* Fe₃Mn₅ (Cmmm, #65): MACE-MPA-0 (machine-learned potential) G_VRH 92.24 GPa, isotropic Young's modulus in the Voigt–Reuss–Hill (VRH) scheme 231.2 GPa, Poisson's ratio νH in the Hill approximation 0.253, longitudinal sound velocity vl (polycrystalline) 5.733 km s⁻¹, speed of sound (shear waves, polycrystal) 3.295 km s⁻¹, Debye temperature (elastic) 492.8 K
* NiCo₃Ru (Imm2, #44): MACE-MPA-0 (machine-learned potential) G_VRH 115.5 GPa, isotropic Young's modulus in the Voigt–Reuss–Hill (VRH) scheme 293.7 GPa, largest normal-mode wavenumber at the simulation cell's Brillouin-zone center 221.5 1/cm, Poisson's ratio νH in the Hill approximation 0.271, longitudinal sound velocity vl (polycrystalline) 6.198 km s⁻¹, speed of sound (shear waves, polycrystal) 3.473 km s⁻¹
* Cr₂GaNaO₈ (C2/m, #12): PET-MAD-S 1.6+D3(BJ) (machine-learned potential) G_VRH 32.42 GPa, isotropic Young's modulus in the Voigt–Reuss–Hill (VRH) scheme 80.49 GPa, Poisson's ratio νH in the Hill approximation 0.241, longitudinal sound velocity vl (polycrystalline) 5.203 km s⁻¹, speed of sound (shear waves, polycrystal) 3.038 km s⁻¹, Debye temperature (elastic) 428.9 K
* In₆NP₃As₂ (Pm, #6): MACE-MPA-0+D3(BJ) (machine-learned potential) G_VRH 26.17 GPa, isotropic Young's modulus in the Voigt–Reuss–Hill (VRH) scheme 69.82 GPa, Poisson's ratio νH in the Hill approximation 0.334, empirically estimated Vickers hardness 3.951 GPa, longitudinal sound velocity vl (polycrystalline) 4.438 km s⁻¹, speed of sound (shear waves, polycrystal) 2.215 km s⁻¹
* Cd₅ZnS₂Te₄ (P3m1, #156): DFT (PBEsol) G_VRH 15.22 GPa, isotropic Young's modulus in the Voigt–Reuss–Hill (VRH) scheme 41.23 GPa, c11 67.44 GPa, c12 37.53 GPa, c13 33.32 GPa
* TaVMg₂N₄ (P2/m, #10): SevenNet-0 (machine-learned potential) G_VRH 64.53 GPa, isotropic Young's modulus in the Voigt–Reuss–Hill (VRH) scheme 174.4 GPa, largest normal-mode wavenumber at the simulation cell's Brillouin-zone center 517.5 1/cm, Poisson's ratio νH in the Hill approximation 0.352, longitudinal sound velocity vl (polycrystalline) 6.427 km s⁻¹, speed of sound (shear waves, polycrystal) 3.075 km s⁻¹
* Al₄Au₂PtPdSr₂ (Amm2, #38): PET-OMat-S (machine-learned potential) G_VRH 25.07 GPa, isotropic Young's modulus in the Voigt–Reuss–Hill (VRH) scheme 67.28 GPa, Poisson's ratio νH in the Hill approximation 0.342, longitudinal sound velocity vl (polycrystalline) 3.691 km s⁻¹, speed of sound (shear waves, polycrystal) 1.809 km s⁻¹, Debye temperature (elastic) 218.5 K
* Co₃Ag₂ (I4/mmm, #139): PET-OMat-S (machine-learned potential) G_VRH 34.96 GPa, isotropic Young's modulus in the Voigt–Reuss–Hill (VRH) scheme 95.54 GPa, c11 167.3 GPa, c12 67.86 GPa, c13 119.0 GPa, c33 143.7 GPa
* MoCaSrO₅ (P1, #1): PET-OMat-S (machine-learned potential) G_VRH 25.02 GPa, isotropic Young's modulus in the Voigt–Reuss–Hill (VRH) scheme 65.86 GPa, Poisson's ratio νH in the Hill approximation 0.316, longitudinal sound velocity vl (polycrystalline) 4.957 km s⁻¹, speed of sound (shear waves, polycrystal) 2.570 km s⁻¹, Debye temperature (elastic) 335.4 K
* SnPbS₃ (Pm3̄m, #221), at 12 GPa: SevenNet-0 (machine-learned potential) G_VRH 39.67 GPa, isotropic Young's modulus in the Voigt–Reuss–Hill (VRH) scheme 105.5 GPa, c11 204.3 GPa, c12 53.12 GPa, c44 24.97 GPa, Poisson's ratio νH in the Hill approximation 0.330
* Zn₂Mg₄S₃Te₃ (P3m1, #156), on the lattice of Cd4Zn2S3Te3: PET-OMat-S+D3(BJ) (machine-learned potential) G_VRH 17.25 GPa, isotropic Young's modulus in the Voigt–Reuss–Hill (VRH) scheme 44.92 GPa, c11 68.65 GPa, c12 26.28 GPa, c13 19.50 GPa, c33 71.85 GPa
* ordered Cs₀.₅Rb₀.₅LiTe (P4mm, #99): DFT-LDA G_VRH 10.43 GPa, isotropic Young's modulus in the Voigt–Reuss–Hill (VRH) scheme 26.89 GPa, c11 39.74 GPa, c12 10.05 GPa, c13 14.87 GPa
* Ag₂NiPd₉ (P4/mmm, #123): PET-OMat-S (machine-learned potential) G_VRH 44.81 GPa, isotropic Young's modulus in the Voigt–Reuss–Hill (VRH) scheme 122.3 GPa, c11 179.2 GPa, c12 136.9 GPa, c13 136.1 GPa, c33 184.4 GPa
* Nb2MoCo6Al3 (P4/mmm): MACE-MPA-0 (machine-learned potential) G_VRH 97.77 GPa, isotropic Young's modulus in the Voigt–Reuss–Hill (VRH) scheme 254.6 GPa, c11 326.4 GPa, c12 122.7 GPa, c13 170.5 GPa, c33 363.1 GPa
* GaScAl2N4 (I-4m2): MACE-MPA-0 (machine-learned potential) G_VRH 127.4 GPa, isotropic Young's modulus in the Voigt–Reuss–Hill (VRH) scheme 318.8 GPa, c11 309.3 GPa, c12 155.2 GPa, c13 167.3 GPa, c33 324.5 GPa
* CuRh2Te4 (Fd-3m): MACE-MPA-0 (machine-learned potential) G_VRH 21.92 GPa, isotropic Young's modulus in the Voigt–Reuss–Hill (VRH) scheme 60.19 GPa, c11 110.4 GPa, c12 63.05 GPa, c44 20.83 GPa, Poisson's ratio νH in the Hill approximation 0.373